Calculated properties

r2SCAN meta-GGA gives a pair made of P on the N site and Ca on the Ga site in wurtzite GaN [P6₃mc, no. 186] (most stable configuration of each charge state) (remark: not checked against measurements) a minimum principal component of the elastic dipole tensor for q = 0 (positive = expansive) of 17.8 eV, a median of the three elastic dipole tensor eigenvalues for the defect with charge 0 (positive when the crystal tends to expand) of 36.0 eV and an elastic dipole tensor, max. principal value (q = 0, > 0 for expansion) of 36.0 eV. DD-r2SCAN predicts that a pair made of interstitial H and B on the Be site in wurtzite BeO [P6₃mc, no. 186] (most stable configuration of each charge state) (remark: the pair may not be bound; not checked against measurements) has a lowest eigenvalue of the elastic dipole tensor in charge state +2, with the Fermi level at the VBM (positive for lattice expansion) of -0.6 eV, an intermediate principal double-force moment of the defect (elastic dipole, positive = expansive), charge +2, Fermi level at the top of the valence band of -0.1 eV and a most positive principal value of the elastic dipole tensor for charge state +2, Fermi level pinned at the VBM (positive for an expansive defect) of 14.9 eV.